Calculations on In7PAs5Sb [#160] with DFT-r2SCAN yield a crystal density of 5.440 g/cm^3, a mean NN distance of 2.639 Å, a lattice constant a of 4.343 Å, a unit-cell parameter c of 74.60 Å and a mean In-site bond distance (CN = 4) of 2.663 Å.